Compound; System; Theory; Remark; Result
oxygen vacancy near the a-La2O3/a-SiO2 interface; at a depth of 4.1 Å in amorphous La2O3 from interface 1, 4-fold coordinated by La; TASK; "one site in one model; not converged with the cell's size; the same calculation in HSE06 missed its lab check"; defect level (+1/0) above EV of a-La2O3 3.78 eV
oxygen vacancy near the a-La2O3/a-HfO2 interface; site with 1 Hf and 3 La neighbors in amorphous La2O3, 0.5 Å away from interface 1; HSE06; "one site in one model; a lower structure may be missing; this method missed its lab check"; "defect level (+2/+1) above EV of a-La2O3 3.34 eV; separation between the amorphous La2O3 conduction-band edge and the +2/+1 trap level, EC − Et 1.39 eV; defect level (+2/+1) above EV of a-HfO2 4.02 eV; separation between the amorphous HfO2 conduction-band edge and the +2/+1 trap level, EC − Et 1.53 eV"